DFT results

HSE06 hybrid DFT predicts that Cu3PS4 [Pmn21] has a theoretical bandgap of 2.25 eV.
r2SCAN0 predicts that MgBaO2 [P3_121] (remark: without LO-TO splitting) has a top zone-centre optical mode of 656 cm⁻¹.
r2SCAN meta-GGA gives Co2LaB2 [I4/mmm] a rigidity modulus of 88 GPa and a Young modulus of 219 GPa.
HSE06 hybrid DFT gives cubic AlAs a theoretical minimum vertical gap between the valence and conduction bands of 2.93 eV. Experimentally, it has a smallest direct gap of 3.14 eV (zincblende, 300 K, transmission).